Calculated properties

formula; symmetry; case; theory; remark; result
Bi2Sb2SeTe5; C2/m; -; r2SCAN+D3(BJ); -; "directional harmonic mean hole mass ⟨1/mh*⟩⁻¹ 0.141 mₑ; max. Γ phonon freq. (computed cell) 165.8 cm⁻¹; excess enthalpy over a mechanical mixture of C2/m Sb4SeTe5 and C2/m Bi4SeTe5 6.617 meV/atom"
Cu2CdGeSeTe3; Cm; (001) biaxial strain, ε = -1.5%; hybrid DFT (HSE06); -; average volume per atom 27 Å3/atom
Co3Ag2Sn; C2/m; -; PBEsol+SOC; -; net magnetic moment μ 0.8 μB/atom
AlLa2Y; I-4m2; -; hybrid DFT (HSE06); without LO-TO splitting; top zone-centre optical mode 168 cm⁻¹